We ran Boltzmann equation in PET-MAD, on a structure that the potential relaxed and DFT didn't on Lu2Cu6In3GaO12 in P-31m, #162 (temperature: 300, grain: 50) and found that its lattice thermal conductivity along the most conductive direction at 300 K from the Boltzmann transport equation with a machine-learned potential is 12.10 W/m-K, its phonon thermal conductivity κph in the direction where it is lowest, from the Boltzmann equation with an ML potential at 300 K is 8.51 W/m-K, its ratio of largest to smallest principal lattice thermal conductivity at 300 K from the phonon Boltzmann equation with a machine-learnt potential is 1.42, its isotopically pure mean κL at 300 K (MLIP, BTE) is 11.01 W/m-K, its MLIP-BTE average phonon linewidth normalized by frequency at 300 K is 1.62 % and its fractional contribution of the wave-like channel to κph at T = 300 K from the BTE using a machine-learning potential (MLP) is 3.65 %.
We ran Boltzmann equation in PET-MAD, on a structure that the potential relaxed and DFT didn't on Zn16SnP12 in C2/c, #15 (temperature: 300) and found that its lattice thermal conductivity along the most conductive direction at 300 K from the Boltzmann transport equation with a machine-learned potential is 0.94 W/m-K, its phonon thermal conductivity κph in the direction where it is lowest, from the Boltzmann equation with an ML potential at 300 K is 0.59 W/m-K, its ratio of largest to smallest principal lattice thermal conductivity at 300 K from the phonon Boltzmann equation with a machine-learnt potential is 1.58, its MLIP-BTE average phonon linewidth normalized by frequency at 300 K is 5.28 %, its fractional contribution of the wave-like channel to κph at T = 300 K from the BTE using a machine-learning potential (MLP) is 53.17 % and its relative contribution of four-phonon processes to the scattering of heat-carrying modes at 300 K, from the Boltzmann transport equation with a machine-learned potential is 19.1 %.